Calculated properties

Formula; Space group; Case; Functional; Remark; Result
IGZO (InGaZnO₄); P2/m; hafnium–vacancy complex (Hf_In–V_Ga), ordered alloy; HSE06 hybrid DFT; "Hf_In–v_Ga(+2) can rearrange into a lower defect; the host may rearrange around Hf_In–v_Ga(+2); Hf_In–v_Ga can rearrange into a lower defect; another spin is within 0.1 eV"; total magnetization for charge state q = +2 0 Bohr magnetons
stannite copper cadmium tin sulfide; -; copper antisite on the cadmium site (Cu_Cd), under the most favorable growth conditions for the defect; r²SCAN with HSE06 band edges; -; "E_f(q = 0, EF = E_VBM) 0.73 eV; E_f(q = -1, EF = E_VBM) 0.84 eV"